Formula  Symmetry  Method  Result
rhombohedral CaF3In  R3m  at 0 K, r2SCAN  largest clamped Pockels coefficient r 3.89 pm/V; largest clamped n³r over the permittivity along the field 2.03 pm/V; clamped n³r in the best direction 21.4 pm/V
monoclinic LaNbO4  P21  at 0 K, r2SCAN  largest clamped Pockels coefficient r 15.00 pm/V; clamped n³r in the best direction 169.4 pm/V; largest clamped n³r over the permittivity along the field 3.97 pm/V
monoclinic KMoO6V  Cc  at 0 K, r2SCAN  largest clamped Pockels coefficient r 40.92 pm/V; largest clamped n³r over the permittivity along the field 9.51 pm/V; clamped n³r in the best direction 443.6 pm/V
orthorhombic GeKO5Ta  Pna21  at 0 K, r2SCAN  largest clamped Pockels coefficient r 11.45 pm/V; clamped n³r in the best direction 74.1 pm/V; largest clamped n³r over the permittivity along the field 2.98 pm/V
trigonal B2Ba3O12Ti3  P31m  at 0 K, r2SCAN  largest clamped Pockels coefficient r 27.04 pm/V; clamped n³r in the best direction 258.3 pm/V; largest clamped n³r over the permittivity along the field 11.48 pm/V
monoclinic GaInSe4Te  Cc  at 0 K, r2SCAN  largest clamped Pockels coefficient r 21.08 pm/V; largest clamped n³r 623.3 pm/V; largest clamped n³r over the permittivity along the field 35.37 pm/V
RbK3Ta4O12  Im-3m  at 0 K, r2SCAN  largest clamped Pockels coefficient r 101.25 pm/V; clamped n³r in the best direction 1087.1 pm/V; largest clamped n³r over the permittivity along the field 6.57 pm/V
triclinic ordered K0.25Na0.75TaSi2O7  P1  at 0 K, r2SCAN  largest clamped Pockels coefficient r 39.83 pm/V; clamped n³r in the best direction 229.2 pm/V; largest clamped n³r over the permittivity along the field 10.93 pm/V
triclinic InSe3  P1  at 0 K, r2SCAN+rVV10  largest clamped Pockels coefficient r 9.68 pm/V; largest clamped n³r 213.0 pm/V; clamped n³r over the permittivity along the field in the best direction 22.81 pm/V
orthorhombic BaBe2O7Si2  Pmn21  at 0 K, r2SCAN  largest clamped Pockels coefficient r 0.87 pm/V; clamped n³r in the best direction 4.3 pm/V; largest clamped n³r over the permittivity along the field 0.49 pm/V
triclinic Be4N6NbV  P1  at 0 K, r2SCAN  largest clamped Pockels coefficient r 12.52 pm/V; largest clamped n³r over the permittivity along the field 8.84 pm/V; clamped n³r in the best direction 283.4 pm/V
monoclinic Ag2PS3  P21/c  at 0 K, the Pockels tensor  largest clamped Pockels coefficient r 0.00 pm/V; clamped n³r over the permittivity along the field in the best direction 0.00 pm/V; largest clamped n³r 0.00 pm/V